Computed values

compound	case	method	remark	C_Q(¹⁷O) [MHz]	electric-field-gradient (EFG) asymmetry η
amorphous InGaZnO4	O atom (bonded to 1 In, 1 Ga and 1 Zn; to 1 In, 1 Ga and 2 Zn without the defect; 2.86 Å from the defect) at interstitial H (charge +1; as a hydroxyl; nearest metals In at 2.6 Å, Ga at 2.7 Å, Zn at 2.7 Å, Zn at 2.8 Å and Ga at 3.0 Å)	DFT-r2SCAN	such values missed their lab check; a learned potential made the glass	5.99	0.15